DFT results

Task: estimate the DFT (PBE) result for the (110) GeSiO4 surface (space group C222_1) (film thickness 10.2 Å).
Answer: E_vac − E_CBM 4.41 eV

Q: What does DFT (PBE) give for the (10-10) surface of wurtzite ZnO (space group P63mc) (8.5 Å film)?
A: The E_vac − E_CBM is 4.75 eV.
In the lab, it shows an electron affinity of 4.6 eV (single crystal, (10-10) face, sputtered and annealed, extrapolated to time zero after annealing, ARUPS).

Task: estimate the DFT (PBE) result for the (001) RuSe2 surface (space group Pa-3) (film thickness 5.9 Å).
Answer: E_vac − E_CBM 4.29 eV

Q: What does PBEsol+D3 give for the (11-20) MgZnTe2 surface (space group R3m) (film thickness 6.6 Å)?
A: The E_vac − E_CBM is 3.34 eV.

Task: estimate the DFT (PBE) result for a two-dimensional structure of Si4H (F substituted for the outermost H atoms).
Answer: E_vac − E_CBM 5.81 eV

Q: What does PBE0@PBE give for a two-dimensional structure of SnGeSe2 (space group Pmc2_1) (1L) (remark: doubtful)?
A: The E_vac − E_CBM is 2.82 eV.

Task: estimate the hybrid DFT (HSE06) result for the (010) surface of In4AlP3Sb2 (space group Cm) (8.5 Å film).
Answer: E_vac − E_CBM 3.73 eV

Q: What does DFT (PBEsol) give for the (11-20) surface of Zn2SSe (space group P3m1) (3.9 Å film)?
A: The E_vac − E_CBM is 3.20 eV.

Q: What does DFT (PBEsol) give for the (100) surface of ZrO2 (space group P42/nmc) (9.0 Å film)?
A: The E_vac − E_CBM is 2.12 eV.
In experiments on ZrO2 (phase not stated), the electron affinity is 2.5 eV.

Task: estimate the DFT (PBE) result for the (11-20) SrAgAs surface (space group P6_3/mmc) (film thickness 4.4 Å).
Answer: E_vac − E_CBM 3.13 eV

Q: What does DFT (PBE) give for the (110) ZB InP surface (film thickness 6.2 Å)?
A: The E_vac − E_CBM is 4.61 eV.
Experimentally, the (110) surface of InP (F-43m) has an electron affinity of 4.38 eV (single crystal, (110) face, photoelectric threshold minus gap).

Q: What does DFT (PBE) give for the (11-20) ScAlAs2 surface (space group R-3m) (film thickness 7.6 Å)?
A: The E_vac − E_CBM is 4.13 eV.